Computed values

a-Ta₂O₅ slab with 4.7 surface OH per nm², reaction Ru(dmbd)(CO)3 → Ru(dmbd)(CO)2* + CO (Ru(dmbd)(CO)3 = tricarbonyl(2,3-dimethylbutadiene)ruthenium), cell footprint 1.27 nm²
functional: r²SCAN+rVV10
remark: this method missed its lab check on barriers; one patch of a glass that a learned potential made; other bonds change too; the slab has a lower form
energy barrier with respect to the adsorbed state: 1.77 eV
apparent activation energy relative to the separated reactants: 0.61 eV